MS1 run on TiNiGeSi in Pmn21, (100) surface, 5.8 Å film (remark: doubtful: it includes the strain energy of another functional's geometry) finished: surface energy per unit area = 1.4 J m⁻²
r2SCAN run on WSi2C3 in I-4m2, (100) surface, 9.3 Å film finished: work function φ = 5.1 eV
HSE06 run on Y₃In₃Ga₂N₈ in Pm, neutral missing In atom (VIn) (site 3 of 3), 32-atom supercell finished: calculated widest band gap in the vicinity of the Fermi level = 1.069 eV, calculated energy of the lowest unoccupied state relative to the highest occupied state = 1.069 eV, total spin magnetic moment of the cell = 3 Bohr magnetons, largest atomic spin magnetic moment = 0.600 Bohr magnetons
r2SCAN run on Y₄FeGa₁₂ in Im3̄m, neutral missing Y atom (VY), 34-atom supercell finished: average outward displacement of the defect's nearest neighbors = -0.172 Å, greatest distance moved by any host atom = 0.211 Å